- BaSrIn2O6 [Fm-3m, cubic]: DFT (PBEsol) formation energy from the elements -1.83 eV atom⁻¹
- ordered Sc0.5In0.5N [R-3m, rhombohedral]: mBJ hole effective mass mh* harmonically averaged over directions 0.489 m_e
- Co3Ni5 [P2/m, monoclinic]: DFT (PBEsol) mean atomic volume 10.4 A^3/atom
- SiN [Pnnm, orthorhombic]: r2SCAN+D3(BJ) formation energy from the elements -1.02 eV atom⁻¹
- C15 TaV2 [Fd-3m, cubic], (111) biaxial strain, ε = -0.8%: r2SCAN meta-GGA DOS within ~0.2 eV of EF 1.502 states/eV per atom, ΔE vs. the undeformed cell 0.517 meV atom⁻¹, average in-plane stress (tensile positive) -1.251 GPa
- InGa2AlAs4 [R3m, rhombohedral], lattice fixed to that of InGa2AlP4: r2SCAN meta-GGA (remark: doubtful) static relative permittivity 11.5
- FeRhF6 [R-3, rhombohedral]: HSE06 hybrid DFT (remark: doubtful) hole effective mass mh* harmonically averaged over directions 4.043 m_e
- Sc3S2 [R-3m, rhombohedral]: DFT-LDA second-order elastic constant C33 167.8 GPa, second-order elastic constant C44 52.57 GPa, polycrystalline Poisson's ratio ν (Hill average) 0.281, aggregate compressional wave velocity VP 6.751 km/s, speed of sound (shear waves, polycrystal) 3.724 km/s, θD from elastic constants 468.9 K